| crystal | system | method | longest Ti-C bond length within the adsorbate [Å] | longest C-C bond length within the adsorbate [Å] |
|---|---|---|---|---|
| Ti(CH3)2Cp2 adsorbed on Si-terminated C54-TiSi2(111) precovered with 2.8 (Cp) per nm² | 1.82 nm² cell | rev-vdW-DF2 | 2.44 | 1.42 |